An O atom (bonded to 2 Ga and 1 Zn; 3.48 Å from the defect) at an O vacancy holding one H (charge -1; as H on metal; the missing O was bonded to 1 Ga and 2 Zn; nearest metals Ga at 1.8 Å, Zn at 2.1 Å, In at 2.5 Å, Zn at 3.0 Å and Zn at 3.4 Å) in a-InGaZnO$_{4}$ was studied in r2SCAN meta-GGA (remark: such values missed their lab check; a learned potential made the glass; metals trap two of the electrons, and in HSE06 such forms are almost never as stable as charge +1; includes a lasting rearrangement of the glass), where its ¹⁷O quadrupolar coupling constant C_Q equals 5.07 MHz and its EFG asymmetry parameter η equals 0.69. An O atom (bonded to 3 Ga; 3.21 Å from the defect) at interstitial H (charge -1; as a hydroxyl; nearest metals Ga at 2.5 Å, Ga at 2.5 Å, Ga at 2.8 Å, Ga at 3.0 Å and Ga at 3.0 Å) in amorphous Ga2O3 was studied in LAK on r2SCAN geometries (remark: such values missed their lab check; a learned potential made the glass; metals trap two of the electrons, and in HSE06 such forms are almost never as stable as charge +1; includes a lasting rearrangement of the glass), where its ¹⁷O quadrupolar coupling constant C_Q equals 6.17 MHz. An O atom (bonded to 1 In and 2 Zn; 3.65 Å from the defect) at an O vacancy holding one H (charge -1; as H on metal; the missing O was bonded to 3 In and 1 Zn; nearest metals In at 2.2 Å, In at 2.2 Å, Zn at 2.3 Å, In at 2.3 Å and Ga at 3.2 Å) in amorphous phase of In-Ga-Zn-O with 4:2:3 cation stoichiometry was studied in HSE06 on r2SCAN geometries (remark: such values missed their lab check; a learned potential made the glass; it may ionize in a larger cell; metals trap two of the electrons, and in HSE06 such forms are almost never as stable as charge +1), where its ¹⁷O quadrupolar coupling constant C_Q equals 4.23 MHz. Within HSE06 on r2SCAN geometries, an O atom (bonded to 3 In and 1 Ga; 3.53 Å from the defect) at an O vacancy holding one H (charge +1; as H on metal; the missing O was bonded to 1 In and 2 Ga; nearest metals Ga at 1.7 Å, In at 2.2 Å, Ga at 2.8 Å, In at 3.4 Å and Ga at 3.6 Å) in amorphous indium gallium oxide with an atomic In:Ga ratio of 1:1 (remark: such values missed their lab check; a learned potential made the glass; includes a lasting rearrangement of the glass) is found to have a ¹⁷O quadrupolar coupling constant C_Q of -2.47 MHz. An O atom (bonded to 2 In and 1 Zn; 2.71 Å from the defect) at an O vacancy (charge 0; the missing O was bonded to 3 In and 1 Ga; nearest metals Ga at 1.7 Å, In at 2.2 Å, In at 2.5 Å, In at 2.6 Å and Zn at 3.1 Å) in amorphous In-Ga-Zn oxide (In:Ga:Zn = 1:3:2) was studied in r2SCAN meta-GGA (remark: such values missed their lab check; a learned potential made the glass), where its ¹⁷O quadrupolar coupling constant C_Q equals 5.38 MHz and its EFG asymmetry parameter η equals 0.58. An O atom (bonded to 2 In and 2 Ga; 2.33 Å from the defect) at an O vacancy (charge +2; the missing O was bonded to 1 In and 2 Ga; nearest metals Ga at 2.4 Å, In at 2.5 Å, Ga at 2.9 Å, Ga at 2.9 Å and Ga at 3.3 Å) in amorphous In-Ga-Zn oxide (In:Ga:Zn = 1:4:1) was studied in r2SCAN meta-GGA (remark: such values missed their lab check; a learned potential made the glass), where its ¹⁷O quadrupolar coupling constant C_Q equals 2.35 MHz and its EFG asymmetry parameter η equals 0.57. An O atom (bonded to 2 In and 1 Ga at 1.83 to 2.11 Å) (the lower in coupling of 2 such) in amorphous indium gallium oxide with an atomic In:Ga ratio of 3:1 (non-defective cell, melt-quench realization 2) was studied in r2SCAN with semicore states (remark: such values missed their lab check; a learned potential made the glass), where its ¹⁷O quadrupolar coupling constant C_Q equals 5.20 MHz. An O atom (bonded to 3 In and 1 Zn; 2.93 Å from the defect) at an O vacancy (charge 0; the missing O was bonded to 4 In; nearest metals In at 2.1 Å, In at 2.2 Å, In at 2.6 Å, In at 2.7 Å and Zn at 3.3 Å) in amorphous In-Zn oxide (In:Zn = 5:1) was studied in r2SCAN meta-GGA (remark: such values missed their lab check; a learned potential made the glass; the structure isn't a minimum in HSE06), where its ¹⁷O quadrupolar coupling constant C_Q equals 2.89 MHz and its EFG asymmetry parameter η equals 0.60. An O atom (bonded to 3 In and 1 Zn; 3.66 Å from the defect) at interstitial H (charge -1; as a hydroxyl; nearest metals Zn at 2.0 Å, In at 2.4 Å, In at 2.7 Å, In at 2.7 Å and In at 3.0 Å) in amorphous indium zinc oxide with an atomic In:Zn ratio of 1:1 was studied in r2SCAN meta-GGA (remark: such values missed their lab check; a learned potential made the glass; metals trap two of the electrons, and in HSE06 such forms are almost never as stable as charge +1), where its ¹⁷O quadrupolar coupling constant C_Q equals 2.35 MHz and its EFG asymmetry parameter η equals 0.75. Within HSE06 on r2SCAN geometries, an O atom (bonded to 3 In and 1 Zn at 1.97 to 2.16 Å) in amorphous In-Ga-Zn oxide (In:Ga:Zn = 4:1:1) (defect-free, quenched sample 3) (remark: such values missed their lab check; a learned potential made the glass) is found to have a ¹⁷O quadrupolar coupling constant C_Q of 2.08 MHz. Within r2SCAN meta-GGA, an O atom (bonded to 2 Ga and 1 Zn; 3.03 Å from the defect) at an O vacancy holding one H (charge +1; as H on metal; the missing O was bonded to 1 In and 2 Ga; nearest metals Ga at 2.0 Å, In at 2.0 Å, Ga at 2.4 Å, Ga at 3.5 Å and Zn at 3.5 Å) in amorphous phase of In-Ga-Zn-O with 2:3:1 cation stoichiometry (remark: such values missed their lab check; a learned potential made the glass) is found to have a ¹⁷O quadrupolar coupling constant C_Q of 5.35 MHz and an EFG asymmetry parameter η of 0.33. Within HSE06 on r2SCAN geometries, an O atom (bonded to 1 Ga and 3 Zn; 3.09 Å from the defect) at an O vacancy (charge 0; the missing O was bonded to 2 In, 1 Ga and 1 Zn; nearest metals Ga at 1.7 Å, In at 2.1 Å, In at 2.4 Å, Zn at 2.7 Å and Zn at 2.9 Å) in amorphous phase of In-Ga-Zn-O with 2:1:3 cation stoichiometry (remark: such values missed their lab check; a learned potential made the glass; it may ionize in a larger cell) is found to have a ¹⁷O quadrupolar coupling constant C_Q of 1.83 MHz. An O atom (bonded to 3 In; to 3 In and 1 Zn without the defect; 2.55 Å from the defect) at an O vacancy holding one H (charge -1; as H on metal; the missing O was bonded to 2 In and 2 Zn; nearest metals In at 2.2 Å, In at 2.2 Å, Zn at 2.5 Å, Zn at 2.9 Å and Zn at 3.0 Å) in amorphous phase of In-Ga-Zn-O with 2:1:2 cation stoichiometry was studied in LAK on r2SCAN geometries (remark: such values missed their lab check; a learned potential made the glass; it may ionize in a larger cell; metals trap two of the electrons, and in HSE06 such forms are almost never as stable as charge +1; includes a lasting rearrangement of the glass), where its ¹⁷O quadrupolar coupling constant C_Q equals 3.54 MHz. An O atom (bonded to 2 In and 2 Zn; 2.74 Å from the defect) at an O vacancy (charge +2; the missing O was bonded to 1 In, 1 Ga and 2 Zn; nearest metals Zn at 2.0 Å, Ga at 2.1 Å, In at 2.3 Å, Zn at 2.8 Å and Zn at 3.0 Å) in amorphous phase of In-Ga-Zn-O with 5:1:6 cation stoichiometry was studied in HSE06 on r2SCAN geometries (remark: such values missed their lab check; a learned potential made the glass), where its ¹⁷O quadrupolar coupling constant C_Q equals 3.71 MHz. An O atom (bonded to 1 Ga and 3 Zn; 2.92 Å from the defect) at interstitial H (charge -1; as a hydroxyl; nearest metals Zn at 2.3 Å, Zn at 2.4 Å, Ga at 2.6 Å, Ga at 2.6 Å and Ga at 2.9 Å) in amorphous gallium zinc oxide with an atomic Ga:Zn ratio of 1:2 was studied in r2SCAN meta-GGA (remark: such values missed their lab check; a learned potential made the glass; metals trap two of the electrons, and in HSE06 such forms are almost never as stable as charge +1), where its ¹⁷O quadrupolar coupling constant C_Q equals -2.81 MHz and its EFG asymmetry parameter η equals 0.37. An O atom (bonded to 4 In at 2.14 to 2.32 Å) in a-In$_{2}$O$_{3}$ (non-defective cell, melt-quench realization 2) was studied in LAK on r2SCAN geometries (remark: such values missed their lab check; a learned potential made the glass; the sign means little, as η is near 1), where its ¹⁷O quadrupolar coupling constant C_Q equals -1.52 MHz. An O atom (bonded to 1 In, 1 Ga and 2 Zn at 1.87 to 2.41 Å) in amorphous phase of In-Ga-Zn-O with 1:1:4 cation stoichiometry (non-defective cell, melt-quench realization 2) was studied in HSE06 on r2SCAN geometries (remark: such values missed their lab check; a learned potential made the glass), where its ¹⁷O quadrupolar coupling constant C_Q equals 4.04 MHz. Within LAK on r2SCAN geometries, an O atom (of a hydroxyl; neighbours Zn at 1.99 Å (which has 4 O), In at 2.15 Å (6 O); H at 0.986 Å; 0.99 Å from the defect) at interstitial H (charge +1; as a hydroxyl; nearest metals Zn at 2.3 Å, Zn at 2.5 Å, In at 2.7 Å, Ga at 2.9 Å and Ga at 3.0 Å) in amorphous phase of In-Ga-Zn-O with 2:2:1 cation stoichiometry (remark: such values missed their lab check; a learned potential made the glass; includes a lasting rearrangement of the glass) is found to have a ¹⁷O quadrupolar coupling constant C_Q of -5.35 MHz and an EFG asymmetry parameter η of 0.32. An O atom (bonded to 2 In, 1 Ga and 1 Zn; 3.04 Å from the defect) at an O vacancy holding one H (charge +1; as H on metal; the missing O was bonded to 2 In and 2 Zn; nearest metals Zn at 1.7 Å, In at 2.5 Å, In at 2.7 Å, Zn at 2.8 Å and Ga at 3.1 Å) in amorphous In-Ga-Zn oxide (In:Ga:Zn = 5:1:3) was studied in LAK on r2SCAN geometries (remark: such values missed their lab check; a learned potential made the glass; includes a lasting rearrangement of the glass), where its ¹⁷O quadrupolar coupling constant C_Q equals -3.20 MHz. An O atom (bonded to 1 Ga and 2 Zn at 1.83 to 1.96 Å) in amorphous In-Ga-Zn oxide (In:Ga:Zn = 1:3:6) (defect-free, quenched sample 1) was studied in HSE06 on r2SCAN geometries (remark: such values missed their lab check; a learned potential made the glass), where its ¹⁷O quadrupolar coupling constant C_Q equals 5.79 MHz. An O atom (bonded to 2 Ga and 1 Zn; 2.77 Å from the defect) at an O vacancy (charge 0; the missing O was bonded to 1 In, 2 Ga and 1 Zn; nearest metals Ga at 1.6 Å, In at 1.6 Å, Zn at 1.9 Å, Ga at 3.2 Å and Ga at 3.2 Å) in amorphous In-Ga-Zn oxide (In:Ga:Zn = 1:2:1) was studied in r2SCAN meta-GGA (remark: such values missed their lab check; a learned potential made the glass; includes a lasting rearrangement of the glass), where its ¹⁷O quadrupolar coupling constant C_Q equals 5.03 MHz and its EFG asymmetry parameter η equals 0.32. An O atom (bonded to 3 In; 1.87 Å from the defect) at interstitial H (charge +1; as a hydroxyl; nearest metals In at 2.5 Å, Ga at 2.6 Å, In at 2.7 Å, In at 2.7 Å and In at 2.8 Å) in amorphous phase of In-Ga-Zn-O with 3:1:1 cation stoichiometry was studied in LAK on r2SCAN geometries (remark: such values missed their lab check; a learned potential made the glass), where its ¹⁷O quadrupolar coupling constant C_Q equals 4.59 MHz. An O atom (bonded to 2 In and 2 Zn at 1.92 to 2.17 Å) in amorphous In-Zn oxide (In:Zn = 1:3) (defect-free, quenched sample 2) was studied in HSE06 on r2SCAN geometries (remark: such values missed their lab check; a learned potential made the glass), where its ¹⁷O quadrupolar coupling constant C_Q equals -2.25 MHz. An O atom (bonded to 2 In and 1 Ga; 2.63 Å from the defect) at interstitial H (charge -1; as H on metal; nearest metals Ga at 1.5 Å, Ga at 2.6 Å, Ga at 2.9 Å, In at 2.9 Å and In at 3.3 Å) in amorphous indium gallium oxide with an atomic In:Ga ratio of 2:1 was studied in LAK on r2SCAN geometries (remark: such values missed their lab check; a learned potential made the glass; usually not the lowest form at this charge; includes a lasting rearrangement of the glass), where its ¹⁷O quadrupolar coupling constant C_Q equals 2.93 MHz.